DFT results

wurtzite boron phosphide, under an applied pressure of 4 GPa by DFT (PBEsol) -> Debye temperature from elastic wave velocities 1079 K [observed: BP (F-43m) at ambient pressure: Debye temperature 985 K]
AlRu (P63/mmc), on the lattice of AlCu by DFT (r2SCAN) -> Debye temperature from elastic wave velocities 537.8 K
AgCuAl (#156) by DFT (PBEsol) -> Debye temperature from elastic wave velocities 313.2 K
NaTiS2 (R-3m) by DFT (PBEsol) -> Debye temperature from elastic wave velocities 461.6 K
WGeC₂ (#156) by DFT (PBEsol) -> Debye temperature from elastic wave velocities 457.6 K
GaBP₂ (#156) by DFT (PBEsol) -> Debye temperature from elastic wave velocities 610.9 K
VTaCN (#187) by DFT (PBEsol) -> Debye temperature from elastic wave velocities 494.5 K
NiRhAl₂ (#123) by DFT (PBEsol) -> Debye temperature from elastic wave velocities 496.3 K
HfTaC₂ (#123), (1+1) SL by DFT (r2SCAN) -> Debye temperature from elastic wave velocities 586.3 K
GaAl2P3 (P3m1) by DFT (PBEsol) -> Debye temperature from elastic wave velocities 489.1 K
ordered Cs₀.₇₅Na₀.₂₅I (#221) by PET-OMAD-S (machine-learned potential) -> Debye temperature from elastic wave velocities 99.02 K
ordered PbS₀.₅Se₀.₅ (#156) by revPBE -> Debye temperature from elastic wave velocities 170.9 K
wurtzite GaN (P63mc) by DFT (PBEsol) -> Debye temperature from elastic wave velocities 619.0 K [observed: Debye temperature 600 K (wurtzite)]
Pt (Fm-3m) by DFT (r2SCAN) -> Debye temperature from elastic wave velocities 205.9 K [observed: Debye temperature 230 K (moderate-temperature value)]
AuPd₂In (#156) by DFT (PBEsol) -> Debye temperature from elastic wave velocities 187.2 K
InGaPAs (#160) by DFT (PBEsol) -> Debye temperature from elastic wave velocities 309.7 K
ordered Ta₀.₅Nb₀.₅Mo (#225) by DFT (r2SCAN) -> Debye temperature from elastic wave velocities 342.1 K
MgZn₂S₂Se (#119) by DFT (PBEsol) -> Debye temperature from elastic wave velocities 312.4 K
Na₄BrF₃ (#221) by DFT (PBEsol) -> Debye temperature from elastic wave velocities 346.6 K
LuCo3B2 (P6/mmm) by DFT (PBEsol) -> Debye temperature from elastic wave velocities 563.2 K [observed: Debye temperature 476 K (calorimetric, specific heat)]
wurtzite ZnO (P63mc), at 4 GPa by DFT (PBEsol) -> Debye temperature from elastic wave velocities 369.6 K [observed: ZnO (P63mc) at ambient pressure: Debye temperature 419 K (298 K, from elastic constants, sound velocities)]
RuIrPtCu (#156) by DFT (r2SCAN) -> Debye temperature from elastic wave velocities 346.1 K
MgZn2SeTe2 (I-4m2) by DFT (PBEsol) -> Debye temperature from elastic wave velocities 216.0 K
ScAlN2 (P-4m2) by DFT (PBEsol) -> Debye temperature from elastic wave velocities 603.7 K